formula	symmetry	method	remark	alloy formation enthalpy from the Amm2 parent compounds In₂Au₄BiSb and In₂Ag₄BiSb [meV atom⁻¹]
In2Ag2Au2BiSb	Amm2	r²SCAN	doubtful: the cell and its end members may not have kept one structure	0.976